Computed values

When the band of the antisymmetric Hf-Cl stretch of Cl bonded to Hf (2 modes per cell) at the reacting site after the step Si-H* + HfCl4 → Si-HfCl3* + HCl on dimerized 2×1 (100) surface of Si0.5Ge0.5 with one hydrogen atom chemisorbed on each dimer atom (A_cell = 1.2 nm²) is calculated with r2SCAN+rVV10 (remark: one random arrangement of the alloy; the product may have lower forms), the mean length of the bonds involved in the stretch is 2.304 angstrom and the Cartesian spring constant between the bonded atoms along the internuclear axis is 16.0 eV/Å². When interstitial H at the coincidence interface of C54 TiSi2(001) with bcc Ta(110) (most stable interstitial site, one solute atom per 1.18 nm², matched at 6:15 surface cells, rotated by 10.7°, Ta strained by 1.6% and 0.2%, with a the shortest axis and c the longest) is calculated with r²SCAN (remark: not checked against measurements; an idealized interface, with no sites tried inside the Ta), the segregation energy relative to an interstitial site in bulk TiSi2 (negative = favourable) is -0.99 eV. When the reaction of [Ru(H2O)6]³⁺ with CH2N5⁻ in water to give [Ru(CH3N5)(OH)(H2O)4]²⁺ and H2O (ligand, in any protonation state: 5-aminotetrazolate) is calculated with PBE0-D3(BJ)/SMD//B3LYP-D4 with no outer waters (remark: the same calculation in ωB97M-V/SMD missed its lab check; the method's mean absolute error on like measurements is 8.8 log units), the binding constant expressed as log10 K at 25 °C is 25.0. When an In atom (bonded to 6 O; 3.86 Å from the defect) at an O vacancy holding two H (charge 0; as two H on metals; the missing O was bonded to 1 In, 1 Ga and 1 Zn; nearest metals Zn at 1.9 Å, Ga at 1.9 Å, In at 2.3 Å, Zn at 3.4 Å and Zn at 3.5 Å) in amorphous In-Ga-Zn oxide (In:Ga:Zn = 5:1:6) is calculated with r²SCAN (remark: such values missed their lab check, which had only other elements; a learned potential made the glass), the ¹¹⁵In C_Q is -104 MHz and the ηQ is 0.29. When a Zn atom (bonded to 4 O; 2.44 Å from the defect) at interstitial H (charge +1; as a hydroxyl; nearest metals Zn at 2.4 Å, Zn at 2.6 Å, In at 2.7 Å, Ga at 3.0 Å and In at 3.0 Å) in amorphous InGaZnO4 cooled from the melt at 270 K/ps is calculated with LAK on r2SCAN geometries (remark: such values missed their lab check; a learned potential made the glass; includes a lasting rearrangement of the glass), the ⁶⁷Zn quadrupole coupling C_Q (eQV_zz/h) is 19.9 MHz. When an O vacancy in amorphous In-Ga-Zn oxide (In:Ga:Zn = 2:1:3) (162-atom sample no. 6, Fermi level at the conduction band minimum, against ½O2) is calculated with HSE06 (relaxed in HSE06) (remark: a learned potential made the glass; not checked against measurements), the formation plus migration energy for long-range diffusion, from the lowest-energy site, charge state +2 is 3.00 eV. We ran transition-state theory on RPBE with r2SCAN+rVV10's prefactor on an isolated Cu adatom on Cu(100) with 0.25 ML of Ni substituted into the surface layer (remark: not checked against measurements; the added element's arrangement is assumed) and found that its single-path hopping rate in the most favourable direction at 25 °C is 120 s⁻¹, its single-path hopping rate in the most favourable direction at 100 °C is 16000 s⁻¹, its single-path hopping rate in the most favourable direction at 250 °C is 4e+06 s⁻¹ and its single-path hopping rate in the most favourable direction at 400 °C is 8.6e+07 s⁻¹. When a molybdenum interstitial in monoclinic HfO2 (charge -3, spin 1/2, about C1 symmetry, nucleus: O with 4 Hf at 2.11 to 2.25 Å, 3.63 Å from the atom with the most spin) is calculated with r2SCAN on HSE06 geometries (remark: this charge is never the stable one), the ¹⁷O quadrupole coupling constant is -0.92 MHz and the Voronoi atomic spin population ρ is 0.040 electrons. We ran r2SCAN-D4//ωB97X-D3(BJ) on the gas-phase dissociation RhMeF2 → RhF2 + CH3 (remark: not checked against measurements) and found that its bond cleavage energy at 0 K is 2.09 eV. When gaseous GaMe2 (name: dimethylgallium) is calculated with ωB97M-V//ωB97X-D3(BJ), the √⟨r²⟩ of the excess-electron orbital at the anion's equilibrium structure is 2.2 angstrom. We ran HSE on an arsenic atom occupying a nitrogen lattice site in beta-N4Si3 (N site, CN = 3 (Si), d_avg = 1.73 Å, M = 0 μB (q = +2), 1 μB (q = +1)) (remark: one charge is never the lowest (negative U); such barriers missed their lab check, and real ones can be far lower) and found that its Marcus-theory energy barrier to electron capture, initial charge +2 is 1.04 eV, its classical hole trapping barrier from configuration-coordinate potential energy curves, defect charge +1 before capture is 0.12 eV and its Marcus activation energy for hole capture by the defect in charge state +1 is 0.00 eV. We ran r2SCAN + T-matrix and Boltzmann transport on a selenium atom occupying an oxygen lattice site in alpha-Al2O3 (defect charge q = 0, orientation-averaged) (remark: this method missed its lab check) and found that its defect concentration at which κ_latt(300 K) is 10% below its defect-free value is 2.1e+19 per cm³ and its defect concentration at which κ_latt(300 K) is 50% below its defect-free value is 3.5e+20 per cm³. When HexSH adsorbed on bare Co(0001) (coverage 0.68 per nm², intact) is calculated with rev-vdW-DF2 (remark: at best metastable, as a reacted form is lower in r2SCAN+rVV10), the shortest S-Co bond length between adsorbate and surface is 2.19 angstrom. We ran ωB97M-V//ωB97X-D3(BJ) on gaseous WS (name: tungsten monosulfide) (remark: not checked against measurements; a ground state's spin is unsure; spin-contaminated) and found that its anion vertical electron detachment energy (VEDE) is 1.73 eV. When a surface Ru atom (bonded to H and 9 Ru; 1.2 Å below the adsorbate-free surface's top heavy atom; one of 2 alike) beside reacted SiH3(NMe2) (split into C2H7NSi (on Ru) and 2 × H (on Ru)) on Ru(0001), with a quarter layer of O in hcp hollows (2×2) (coverage 0.99 per nm²) is calculated with RPBE ΔSCF on r2SCAN+rVV10 geometries (remark: its lab check passed, but had no case like this; other products may be lower), the ruthenium 3d5/2 electron binding energy below the Fermi level after calibration against a single experimental peak is 279.55 eV and the Ru 3d5/2 binding energy shift relative to the substrate peak is -0.45 eV. When a Pca2_1 Hf0.5Zr0.5O2(111) ferroelectric capacitor with Pt(111) electrodes under short-circuit boundary conditions (tFE = 6 cation layers, ordered alloy, Pt (FCC) strained to match the FE, single domain, abrupt metal/FE interfaces, P = 0 for cubic fluorite) is calculated with r2SCAN+rVV10 (remark: the same calculation in HSE06 missed its lab check; an electrode reconstructed), the electron injection barrier at the electrode from which the polarization points away is 2.40 eV, the n-type SBH (polarization into the interface) is 2.41 eV, the depth of the valence-band maximum below the electrode Fermi level (P away from the interface) is 2.19 eV and the hole barrier Φh at the interface with positive bound polarization charge is 2.18 eV. We ran TASK on r2SCAN geometries on cubic diamond (Fd-3m) with 0.781% substitution of C by N (dopant density 1.4×10²¹ cm⁻³) (neutral dopants in a periodic supercell, lattice constants fixed at the undoped r2SCAN values, 3m site symmetry, without SOC) (remark: not checked against measurements) and found that its calculated energy gap of the pure host crystal is 4.302 eV. When a carbon atom occupying a silicon lattice site paired with a tin atom occupying a silicon lattice site in quartz (O2Si) (P3_221) (charge +1, spin 1/2, about C1 symmetry, nucleus: Si with 4 O at 1.61 to 1.62 Å, 4.22 Å from the atom with the most spin) is calculated with r2SCAN on HSE06 geometries (remark: the isotropic part lacks core polarization), the isotropic ²⁹Si hyperfine parameter A_iso is 1.46 MHz and the silicon-29 dipolar hyperfine coupling constant (A∥ − A_iso)/2 is -0.15 MHz. When the gas-phase reaction ZnCl(OiPr) → Zn(OiPr) + Cl is calculated with PBE0-D3(BJ), the bond dissociation energy at 298 K (as an enthalpy) is 431.7 kJ/mol and the entropy change of the reaction at 298 K and 1 bar is 132 J/(mol K). We ran DD-PBE0 on HSE06 geometries on a vacancy on the aluminum sublattice in w-AlN (charge -2, spin 1/2, about Cs symmetry, nucleus: Al with 4 N at 1.80 to 1.93 Å, 3.76 Å from the atom with the most spin, mean of 4 alike) and found that its e²qQ/h of ²⁷Al is -9.38 MHz and its Voronoi atomic spin population ρ is -0.001 electrons. When a Si dangling bond (backed by two Ge and one Si) with Al in place of the Si near the interface of HfO2/SiO2 on Si0.75Ge0.25(001) strained to Si (0.6 Å into Si0.75Ge0.25 from interface 4, the lower-side (001) Si0.75Ge0.25–SiO2 interface) is calculated with HSE (remark: one site in one model; the defect moves or rebonds away from this site), the net spin moment of the cell at charge -2 is 0.00 μB, the minimum bond length at the Al atom (Al–Si bond), charge state -2 is 2.397 angstrom and the IAO-based partial atomic charge on Al at total charge -2 is -0.12 e. We ran r²SCAN on a silver atom occupying a nitrogen lattice site in orthorhombic MoN (Pnma) (remark: not checked against measurements; the perfect host can distort, which makes this less sure) and found that its heat of solution of silver (references: bulk Ag, N2) is 8.04 eV. We ran ωB97M-V/SMD//B3LYP-D4 with 12 explicit outer waters and a learned potential's vibrations on the aqueous conversion of [InCl5(H2O)]²⁻ (octahedral, singlet) to [InCl5]²⁻ (trigonal bipyramidal, singlet) (balanced by liquid water) (remark: not checked against measurements; unsure by about 10 kJ/mol) and found that its ΔG⦵ at 25 °C is 14.0 kJ/mol. We ran RPBE on r2SCAN+rVV10 geometries on single Ru atom on freestanding pristine monolayer GaSe (remark: not checked against measurements; a trap on the path costs more to leave) and found that its permeation barrier across the sheet, referenced to the landing site is 0.20 eV. When a silicon vacancy paired with a fluorine interstitial in diamond cubic Si (charge 0, spin 1/2, about Cs symmetry, nucleus: Si with 3 Si at 2.35 to 2.48 Å, 3.84 Å from the atom with the most spin, mean of 2 alike) is calculated with HSE, the Voronoi atomic spin population ρ is 0.020 electrons, the s-projected spin magnetization within the atom's PAW sphere is 0.003 electrons, the Np↑ − Np↓ in the atom's PAW sphere is 0.003 electrons and the atomic d spin population ρd (PAW sphere) is 0.002 electrons. When the reaction PhPO3H2 → C6H6O3P* + H* (by O-H scission; PhPO3H2 = phenylphosphonic acid) on bare molybdenum(110) (A = 1.12 nm², P = 10 Pa) is calculated with transition-state theory on r2SCAN+rVV10 (remark: this method missed its lab check on sticking probabilities), the lg(k_rev/s⁻¹), T = 250 °C is -5.8 and the log10 of the reaction probability per surface collision at 250 °C is 0.0. We ran ωB97X-D3(BJ) on gaseous NFCl⁺ (singlet, cation of: chlorofluoronitrogen) and found that its ZPE is 0.170 eV. When wurtzite GaN co-doped with Be on 2.08% of cation sites and O on 2.08% of anion sites (zero external stress, random alloy modelled by one Ga47BeN47O SQS) is calculated with HSE (remark: this method missed its lab check), the calculated band-gap energy (counting any defect levels) is 3.26 eV. When randomly placed Ti vacancies in TiSi2 (Cmcm) (12.1 per 100 lattice sites, or 36% of the Ti sites) is calculated with GGA-PBEsol (remark: a cell changed shape, which a film might not allow), the shortest Ti–Ti distance is 2.95 angstrom, the shortest Ti–Si distance is 2.46 angstrom and the shortest Si–Si distance is 2.32 angstrom. When HfCl4 adsorbed on a full inhibitor layer of bis(dimethylamino)dimethylsilane (bound by SiMe2(NMe2)2 + H* → SiC4H12N* + C2H7N; 1.4 per nm²) on Cu2O(100) with 5.6 bridging OH per nm² (a model of copper's native oxide) (1.43 nm² cell, gas at 10 Pa) is calculated with transition-state theory on rev-vdW-DF2//r2SCAN+rVV10 (remark: not checked against measurements; with estimated vibrations), the log10 θeq of the intact molecule at 250 °C, neglecting reactions is -1.7. When yttrium interstitial in amorphous Si3N4 (charge state q = +1, arithmetic mean over cells) is calculated with PBEsol on r2SCAN geometries (remark: not checked against measurements; a learned potential made the glass; the guest binds to a flaw of the glass in some cells; a lower path may be missing), the migration barrier over 10 Å from the lowest-energy site is 5.52 eV. When the reaction RuCpEt(CO)2 → Ru(C5H5)(CO)2* + Et* (RuCpEt(CO)2 = dicarbonyl(cyclopentadienyl)(ethyl)ruthenium) on bare tungsten(110) (slab cell with a surface area of 1.13 nm²) is calculated with RPBE//r2SCAN+rVV10 (remark: r2SCAN+rVV10 missed its lab check on barriers), the activation energy from the adsorbed state is 0.55 eV and the transition-state energy referenced to the reactants at infinite separation is -0.79 eV.